At the r2SCAN meta-GGA level, the potassium strontium beryllium fluoride K<sub>2</sub>SrBe<sub>2</sub>F<sub>8</sub> (space group R-3m) shows a mean Bader basin volume (K) of 17.1 Å³, a mean Bader basin volume (Sr) of 16.9 Å³, a mean Bader basin volume (Be) of 1.3 Å³ and a mean Bader basin volume (F) of 14.5 Å³.